Simulation summary

formula; system; theory; remark; core-level Hf 4f7/2 binding energy (from the vacuum level of the adsorbate-free surface, calibrated to one measured line) [eV]
hydroxylated monoclinic HfO2(-111), with 2.3 terminal OH, 2.3 bridging OH and 2.3 H2O per nm²; "surface Hf atom (bonded to 6 O, and to S of the adsorbate; 1.9 Å below the adsorbate-free surface's top heavy atom) beside reacted H2S (split into SH (on Hf) and H (on O)), coverage 0.76 per nm²"; PBEsol ΔSCF on r²SCAN+rVV10 geometries; "its lab check passed, but had no case like this; its calibration, in a metal, may not carry over; other products may be lower; less sure for a transition metal in a compound"; 20.64